Calculated properties

## monoclinic BiVSe<sub>4</sub> (space group Cm, monoclinic)
DFT (PBE) results
cell parameter a: 13.19 Å
length of lattice vector b: 3.556 Å
lattice parameter c: 6.809 Å
D<sub>calc</sub>: 6.046 g/cm3
average nearest-neighbour interatomic distance: 2.554 Å
β (conventional cell): 97.89 degrees

## TiReS<sub>4</sub>, 2D sheet
DFT (PBE) results
average nearest-neighbour interatomic distance: 2.394 Å
distance between the outermost atomic planes: 3.087 Å
cell parameter a: 3.202 Å
length of lattice vector b: 5.642 Å
⟨d⟩ from the Ti site to its 6 NNs: 2.428 Å

## tetragonal ordered Sn<sub>0.75</sub>Ge<sub>0.25</sub> (space group P-4m2, tetragonal), (001) plane strained biaxially by -2.4%
DFT (PBE) results
remark: without LO-TO splitting
highest-frequency Γ mode without LO–TO splitting: 206 cm^-1

## Hf3ZrO8 (space group Amm2), +1.6% uniaxial strain along [100], other dimensions held
HSE06@PBE results
calculated minimum direct band gap: 6.381 eV

## trigonal Li<sub>2</sub>FeP<sub>2</sub>S<sub>6</sub> (space group P312, trigonal), (0001) plane strained biaxially by +1.5%
r²SCAN+rVV10 results
calculated band gap: 0.00 eV

## orthorhombic ordered Hf<sub>0.5</sub>Zr<sub>0.5</sub>Si (space group Pmc2<sub>1</sub>, orthorhombic), shear strain of +2.4% between the [001] and [010] directions
DFT (PBE) results
D(E) averaged from about 0.2 eV below to about 0.2 eV above E<sub>F</sub>: 0.255 states/eV per atom
energy difference ΔE with respect to the unstrained lattice: 3.023 meV per atom
shearing stress: 2.301 GPa

## Ge<sub>2</sub>MoCrTe<sub>6</sub>, 2D sheet, -2% in-plane biaxial strain
DFT (PBE) results
magnetic moment per atom: 0.59 μB per atom

## tetragonal Fe<sub>2</sub>CoNi<sub>2</sub> (space group I4mm, tetragonal)
MEAM (force field) results
c<sub>44</sub>: 93.74 GPa

## cubic TaPtSi (space group F-43m, cubic)
DFT (PBEsol) results
calculated band gap: 0.00 eV

## KYS2 (space group R-3m), +3% uniaxial strain along [1-100], other dimensions held
DFT (PBE) results
average nearest-neighbour interatomic distance: 2.892 Å
distance from potassium to the closest atom in its first coordination shell: 3.233 Å
longest K–X distance (X = first-shell neighbor): 3.278 Å

## rhombohedral CdSnN<sub>2</sub> (space group R3m, rhombohedral)
PET-MAD-S 1.6 (machine-learned potential) results
mean atomic volume: 15.8 Å³/atom

## L11 PtPd (space group R-3m)
MS2 results
D(E) averaged from about 0.2 eV below to about 0.2 eV above E<sub>F</sub>: 1.673 states/eV per atom
average electron speed at the Fermi level: 3.672 10⁵ m/s